Crystal; Case; Functional; Remark; Result
polar o-Hf0.5Zr0.5O2 with 6.25% of the cations replaced by Pb and 3.12% of the O sites left vacant as compensation; 0 GPa, Hf15Zr15Pb2O62 quasirandom supercell, single configuration; PBEsol; not checked against measurements; mean high-frequency relative permittivity 5.47
the gas-phase ion-pair formation e⁻ + NbH4 → NbH3⁺ + H⁻ + e⁻; -; CCSD(T)//ωB97X-D3(BJ); not checked against measurements; thermochemical reaction threshold ΔE(0 K) 10.06 eV